Simulation summary

| crystal | system | method | remark | H-Cl distance at the transition state (a bond that the reaction forms) [Å] | Mo-O distance at the transition state (a bond that the reaction forms) [Å] | O-H distance at the transition state (a bond that the reaction breaks) [Å] | Mo-Cl distance at the transition state (a bond that the reaction breaks) [Å] | lower bound on the transition state's imaginary frequency [cm-1] | zero-point correction to the transition-state energy (relative to the separated reactants) [eV] |
|---|---|---|---|---|---|---|---|---|---|
| amorphous SiO2 with 4.1 OH per nm² | reaction O-H* + MoOCl4 → O-MoOCl3* + HCl, 1.45 nm² cell | r2SCAN+rVV10 | one patch of a glass that a learned potential made; the slab has a lower form | 1.79 | 2.05 | 1.05 | 2.80 | 129 | -0.10 |